TaTe2 (space group R3m, No. 160) by r2SCAN+rVV10 => calculated smallest direct band-gap energy E_g,dir 0.17 eV
KAsF6 (space group R-3, No. 148) by DFT-HSE06 => calculated smallest direct band-gap energy E_g,dir 8.24 eV
Ga2S3 (space group R3m) by DFT-HSE06 => calculated smallest direct band-gap energy E_g,dir 2.95 eV; vs measured: Ga2S3 (α, monoclinic, Cc): optical gap 3.44 eV
SrMg5As4 (space group P2/m, No. 10) by DFT-HSE06 => calculated smallest direct band-gap energy E_g,dir 1.60 eV
(NO2)NO2Cl2F4 (space group P1, No. 1) by DFT-HSE06 => calculated smallest direct band-gap energy E_g,dir 4.46 eV
NaLaO2 (space group I41/amd, No. 141) by DFT-HSE06 => calculated smallest direct band-gap energy E_g,dir 4.55 eV, density 4.91 g/cm³, energy relative to the most stable decomposition products -65 meV atom⁻¹
NaLaSnSe4 (space group P21, No. 4) by DFT-HSE06 => calculated smallest direct band-gap energy E_g,dir 2.53 eV
Na2SnSb2 (space group I-42d, No. 122) by DFT-HSE06 => calculated smallest direct band-gap energy E_g,dir 1.22 eV
Lu2Te3 (space group Fddd, No. 70) by DFT-HSE06 => calculated smallest direct band-gap energy E_g,dir 1.11 eV
BaHg2F6 (space group I4/mmm) by DFT-HSE06 => calculated smallest direct band-gap energy E_g,dir 3.77 eV
two-layer pseudowollastonite (CaSiO3) by DFT-HSE06 => calculated smallest direct band-gap energy E_g,dir 6.57 eV, density 2.90 g/cm³, energy relative to the most stable decomposition products 20 meV atom⁻¹; vs measured: density 2.905 g/cm³ (α, pseudowollastonite)
Li2WO4-IV (space group C2/c) by DFT-HSE06 => calculated smallest direct band-gap energy E_g,dir 5.36 eV